We ran r2SCAN+U on K5Lu6VO13 (P-6m2) and found that its ρ_calc is 6.83 g/cm3 and its energy above the convex hull of competing phases is 36 meV/atom.

When copper tetraborate (Cmcm) is calculated with r2SCAN, the ρ_calc is 4.07 g/cm3, the energy above the convex hull of competing phases is 25 meV/atom and the atomization energy per atom is 6.30 eV atom⁻¹.

When BaCa2 (P6/mmm) is calculated with r2SCAN, the ρ_calc is 2.36 g/cm3 and the atomization energy per atom is 2.02 eV atom⁻¹.

When Al3BP4 (P63mc) is calculated with r2SCAN, the ρ_calc is 2.47 g/cm3, the energy above the convex hull of competing phases is 146 meV/atom and the atomization energy per atom is 4.35 eV atom⁻¹.